Compound  Space group  Theory  Result
Au<sub>4</sub>SiSr<sub>2</sub>Zn<sub>3</sub>  P-4m2, No. 115  DFT-r2SCAN  ρλ figure of merit along the worst transport axis 46.4 ×10⁻¹⁶ Ω m²
NbSe2ICl  P-1  r²SCAN+rVV10  electron effective mass m<sub>e</sub>* (19° off the b-axis) 0.60 m₀; effective electron mass at 5° to the a* axis 2.6 m₀; m<sub>e</sub>* at 4° from c 4.5 m₀